Q: What does DFT-r2SCAN give for Li2Pt5Zn5 [Cmm2]?
A: The DOS near EF (about ±0.4 eV) is 0.320 states/eV per atom.

Task: estimate the DFT-PBE result for a sheet of CrTe2.
Answer: DOS near EF (about ±0.4 eV) 0.448 states/eV per atom and maximum local spin moment 2.996 μB

Q: What does PBE+D2 give for ferrous chloride [C2/m] (remark: not the ground state; doubtful)?
A: The DOS near EF (about ±0.4 eV) is 0.900 states/eV per atom.

Q: What does DFT-PBEsol give for CoNb3S6 [P6_322] (-1.5% biaxial strain in the (0001) plane)?
A: The DOS near EF (about ±0.4 eV) is 0.479 states/eV per atom, the energy relative to the unstrained structure is 6.517 meV per atom and the mean in-plane stress σ∥ (positive = tensile) is -4.250 GPa.

Task: estimate the DFT-PBE result for iron metagermanate [C2/c].
Answer: DOS near EF (about ±0.4 eV) 0.162 states/eV per atom, spin polarisation near the Fermi level -96.83 % and maximum local spin moment 3.363 μB

Q: What does DFT-r2SCAN give for O4TiW [Pmmm] (+1.5% biaxial strain in the (100) plane)?
A: The DOS near EF (about ±0.4 eV) is 0.420 states/eV per atom, the energy relative to the unstrained structure is 6.070 meV per atom and the mean in-plane stress σ∥ (positive = tensile) is 6.070 GPa.

Task: estimate the DFT-PBE result for Al2TiW [P3m1].
Answer: DOS near EF (about ±0.4 eV) 0.858 states/eV per atom

Task: estimate the DFT-r2SCAN result for Co8Nb2TaTi [R3m] (-3% biaxial strain in the (0001) plane).
Answer: DOS near EF (about ±0.4 eV) 1.307 states/eV per atom, energy relative to the unstrained structure 37.50 meV per atom and mean in-plane stress σ∥ (positive = tensile) -16.68 GPa